cubic perovskite TiBaO3, under biaxial strain of -3% in the (001) plane / r2SCAN meta-GGA / effective mass of electrons 0.60 m₀ [measured: unstrained TiBaO3 (P4mm): electron mass = 6.5 m_e]
HgZn5S6 (P3m1) / DFT (PBEsol) / effective mass of electrons 0.15 m₀
Zr3HfO8 (Pmm2) / DFT (PBE) / effective mass of electrons 0.85 m₀
Mo4SSe7 (Pm), under biaxial strain of -1.5% in the (001) plane / GFN1-xTB (tight binding) (remark: doubtful: it relaxed to a cell whose proportions differ from the given one's by over 8%) / effective mass of electrons 1.03 m₀
HT-CoLiO2 / DFT (PBE) / effective mass of electrons 1.59 m₀
Al3P3N8 (P-6) / DFT (PBEsol) / effective mass of electrons 0.46 m₀
In3GaP4 (P-43m) / GLLB-SC / effective mass of electrons 0.10 m₀
Al2Y5LaO12 (Cm) / DFT (PBEsol) / effective mass of electrons 0.50 m₀
Al3PAs2 (Cmc2_1), +1.5% axial strain in the [010] direction / rSCAN / effective mass of electrons 0.32 m₀
ZrCaO3 (P4mm) / r2SCAN meta-GGA / effective mass of electrons 0.68 m₀
Ti3HfO8 (Immm), uniaxially strained by +1.5% along [010], zero transverse strain / r2SCAN meta-GGA (remark: doubtful) / effective mass of electrons 1.13 m₀
Al4PSb3 (Amm2), on the lattice of Ga4PSb3 / PBEsol+D3 (remark: doubtful: the gap is so narrow that the bands may be inverted) / effective mass of electrons 0.12 m₀